formula	symmetry	theory	B0 [GPa]
TlClBr2	P1	HSE06+D3(BJ)	15
RbNaMg2As2	#99	GGA-PBEsol	23
BeZn5Se6	P3m1	PET-MAD-S 1.6 (machine-learned potential)	62
CaZn2PBr3	#6	PET-OMAD-S+D3(BJ) (machine-learned potential)	36
ZrCo2P2	P-3m1	GGA-PBEsol	192
V5Pt	Cmmm	SevenNet-0 (machine-learned potential)	224
Co4Al5Si3	P-43m	GGA-PBEsol	148
Mg2La3Zn	#65	PET-OMat-S (machine-learned potential)	36
HfWPt4	#47	PET-OMat-S (machine-learned potential)	239
Co4Pt2Ni2Al3Si	#42	GGA-PBEsol	158
W8Hg	#139	GGA-PBEsol	279
In2PSb	#160	GGA-PBEsol	51